Mo(110) bearing an acac adlayer, 1.75 nm² cell, acac: acetylacetonate / RPBE//rev-vdW-DF2 (remark: not checked against measurements) / mean formation energy per adsorbate (0.6 per nm², against CH4(g), H2O(g) and H2(g)) 4.79 eV / mean formation energy per adsorbate (1.1 per nm², against CH4(g), H2O(g) and H2(g)) 4.80 eV / mean formation energy per adsorbate (1.7 per nm², against CH4(g), H2O(g) and H2(g)) 4.85 eV / mean formation energy per adsorbate (2.3 per nm², against CH4(g), H2O(g) and H2(g)) 4.97 eV / mean formation energy per adsorbate (2.9 per nm², against CH4(g), H2O(g) and H2(g)) 5.13 eV
overlayer of Cl atoms on the mixed Ni/Si termination of NiSi(010) (axes chosen so that b < a < c), 1.16 nm² surface supercell / RPBE//rev-vdW-DF2 (remark: not checked against measurements) / mean formation energy per adsorbate (0.9 per nm², against Cl2(g)) -1.88 eV / mean formation energy per adsorbate (3.5 per nm², against Cl2(g)) -1.86 eV / mean formation energy per adsorbate (5.2 per nm², against Cl2(g)) -1.77 eV / mean formation energy per adsorbate (6.9 per nm², against Cl2(g)) -1.61 eV / mean formation energy per adsorbate (8.7 per nm², against Cl2(g)) -1.42 eV / mean formation energy per adsorbate (10.4 per nm², against Cl2(g)) -1.20 eV
CH/IrSi(011), Si-terminated (axes b < a < c), 1.57 nm² surface supercell / optB88-vdW//rev-vdW-DF2 (remark: not checked against measurements; the surface itself rearranges; lies above a mixture of thinner and denser layers in rev-vdW-DF2) / mean formation energy per adsorbate (2.5 per nm², against CH4(g) and H2(g)) 1.77 eV / mean formation energy per adsorbate (5.1 per nm², against CH4(g) and H2(g)) 1.78 eV
CH3C* on Ru(0001), 1.02 nm² surface supercell / optB88-vdW//rev-vdW-DF2 / mean formation energy per adsorbate (1.0 per nm², against CH4(g) and H2(g)) 0.83 eV / mean formation energy per adsorbate (2.9 per nm², against CH4(g) and H2(g)) 0.87 eV / mean formation energy per adsorbate (3.9 per nm², against CH4(g) and H2(g)) 0.89 eV / mean formation energy per adsorbate (5.9 per nm², against CH4(g) and H2(g)) 0.95 eV / mean formation energy per adsorbate (6.9 per nm², against CH4(g) and H2(g)) 0.97 eV / mean formation energy per adsorbate (7.9 per nm², against CH4(g) and H2(g)) 1.00 eV